DFT results

Crystal & Symmetry & Functional & Result \\
\hline
V2OF5 & #1 & r2SCAN+U & mh* along b 3.0 m_e \\
Ag9BS6 & #1 & DFT (r2SCAN) & bulk modulus K 57 GPa \\
AcSbOSe2 & #129 & r2SCAN+rVV10 & effective mass of electrons 0.09 m_e \\
intermetallic YGaAl & #62 & DFT (r2SCAN) & bulk modulus K 82 GPa \\